First-principles data

amorphous indium zinc oxide with an atomic In:Zn ratio of 1:5, Zn atom (with a share of the trapped electrons; neighbours O at 1.90 and 2.11 Å; H at 1.60 Å; nearest metal Zn at 2.88 Å; 1.6 Å from the defect) at an O vacancy with one H 2.3 Å away (charge -1; as H on metal; the missing O was bonded to 1 In and 4 Zn; the metals nearest to the vacant site are Zn at 1.5 Å, Zn at 1.7 Å, Zn at 2.0 Å, Zn at 2.4 Å and In at 2.4 Å); DFT-r2SCAN (remark: not checked against measurements; a learned potential made the glass; it may ionize in a larger cell; metals trap two of the electrons, and in HSE06 such forms are almost never as stable as charge +1; without the cell's charged background, about 0.2 eV higher per unit of positive charge; with the core hole its sign may differ); initial-state Zn 1s binding energy relative to the average for zinc in the defect-free film: 1.50 eV; defect-induced initial-state shift in the Zn 1s binding energy of the same atom: 0.47 eV
amorphous gallium zinc oxide with an atomic Ga:Zn ratio of 1:2, Zn atom (bonded to 4 O; 3.99 Å from the defect) at an O vacancy (charge +2; the missing O was bonded to 1 Ga and 2 Zn; nearest metals Zn at 1.9 Å, Ga at 2.2 Å, Zn at 2.6 Å, Ga at 3.2 Å and Ga at 3.9 Å); DFT-r2SCAN (remark: not checked against measurements; a learned potential made the glass; includes a lasting rearrangement of the glass; without the cell's charged background, about 0.2 eV higher per unit of positive charge; with the core hole its sign may differ); initial-state Zn 1s binding energy relative to the average for zinc in the defect-free film: -0.54 eV; defect-induced initial-state shift in the Zn 1s binding energy of the same atom: -0.04 eV
amorphous In-Ga-Zn oxide (In:Ga:Zn = 2:1:3), Zn atom (bonded to 4 O; 3.95 Å from the defect) at an O vacancy holding one H (charge +1; as H on metal; the missing O was bonded to 3 In; nearest metals In at 2.1 Å, In at 2.2 Å, In at 2.6 Å, Ga at 2.7 Å and Ga at 3.2 Å); DFT-r2SCAN (remark: not checked against measurements; a learned potential made the glass; without the cell's charged background, about 0.2 eV higher per unit of positive charge; with the core hole its sign may differ); initial-state Zn 1s binding energy relative to the average for zinc in the defect-free film: 0.03 eV; defect-induced initial-state shift in the Zn 1s binding energy of the same atom: 0.03 eV
amorphous gallium zinc oxide with an atomic Ga:Zn ratio of 1:5, Zn atom (bonded to 3 O; to 4 O without the defect; 2.61 Å from the defect) at an O vacancy holding one H (charge +1; as H on metal; the missing O was bonded to 2 Ga and 1 Zn; nearest metals Ga at 1.9 Å, Ga at 2.0 Å, Zn at 2.6 Å, Zn at 3.0 Å and Zn at 3.4 Å); DFT-r2SCAN (remark: not checked against measurements; a learned potential made the glass; without the cell's charged background, about 0.2 eV higher per unit of positive charge; with the core hole its sign may differ); initial-state Zn 1s binding energy relative to the average for zinc in the defect-free film: 0.98 eV; defect-induced initial-state shift in the Zn 1s binding energy of the same atom: 1.07 eV
amorphous gallium zinc oxide with an atomic Ga:Zn ratio of 1:1, Zn atom (bonded to 4 O; 2.86 Å from the defect) at an O vacancy holding two H (charge 0; as two H on metals; the missing O was bonded to 2 Ga and 1 Zn; nearest metals Ga at 1.7 Å, Ga at 2.0 Å, Zn at 2.4 Å, Zn at 3.0 Å and Zn at 3.3 Å); DFT-r2SCAN (remark: not checked against measurements; a learned potential made the glass; with the core hole its sign may differ); initial-state Zn 1s binding energy relative to the average for zinc in the defect-free film: -0.17 eV; defect-induced initial-state shift in the Zn 1s binding energy of the same atom: -0.07 eV
amorphous indium zinc oxide with an atomic In:Zn ratio of 1:2, Zn atom (bonded to 4 O; 3.83 Å from the defect) at an O vacancy with two H 4.3 Å away (charge 0; as two H on metals; the missing O was bonded to 4 In; the metals nearest to the vacant site are In at 2.2 Å, In at 2.7 Å, In at 2.7 Å, In at 2.9 Å and Zn at 3.0 Å); DFT-r2SCAN (remark: not checked against measurements; a learned potential made the glass; includes a lasting rearrangement of the glass; with the core hole its sign may differ); initial-state Zn 1s binding energy relative to the average for zinc in the defect-free film: -0.03 eV; defect-induced initial-state shift in the Zn 1s binding energy of the same atom: -0.29 eV
amorphous phase of In-Ga-Zn-O with 1:3:6 cation stoichiometry, Zn atom (with a share of the trapped electrons; neighbours O at 1.93 and 1.98 Å; nearest metal Zn at 2.47 Å; 1.63 Å from the defect) at an O vacancy with one H 4.2 Å away (charge -1; as H on metal; the missing O was bonded to 1 Ga and 3 Zn; the metals nearest to the vacant site are Zn at 1.4 Å, Zn at 1.4 Å, Zn at 1.6 Å, Zn at 3.4 Å and Zn at 3.4 Å); DFT-r2SCAN (remark: not checked against measurements; a learned potential made the glass; metals trap two of the electrons, and in HSE06 such forms are almost never as stable as charge +1; without the cell's charged background, about 0.2 eV higher per unit of positive charge; with the core hole its sign may differ); initial-state Zn 1s binding energy relative to the average for zinc in the defect-free film: 0.88 eV; defect-induced initial-state shift in the Zn 1s binding energy of the same atom: 0.62 eV